First-principles data

r²SCAN+rVV10 run on metal-ferroelectric-metal stack of (111)-oriented Pca2_1 Hf₀.₅Zr₀.₅O₂ and Pt(111) electrodes at zero bias, fcc platinum strained onto a cation-ordered film of 10 cation planes, sharp-interface monodomain model, polarization relative to the cubic CaF₂-type structure, first plane at the tail of the polarization vector (remark: not checked against measurements; an electrode reconstructed) finished: average Bader charge of the cations in cation plane 7 = 2.67 e, average Bader charge of the cations in cation plane 8 = 2.67 e, average Bader charge of the cations in cation plane 9 = 2.67 e, average Bader charge of the cations in cation plane 10 = 2.58 e
r²SCAN+rVV10 run on MFM capacitor at V = 0 (film: Pca21 Hf₀.₅Zr₀.₅O₂ (001), both electrodes: W (110)), 8 cation planes thick, ordered alloy, bcc W strained to fit the film, abrupt single-domain model, polarization counted from cubic fluorite, with Pt in place of the metal of the electrode's first plane at its top interface, polarized toward the top interface, planes counted from the interface that the polarization points away from (remark: not checked against measurements; an electrode reconstructed) finished: average Bader charge of the cations in cation plane 7 = 2.67 e, average Bader charge of the cations in cation plane 8 = 2.49 e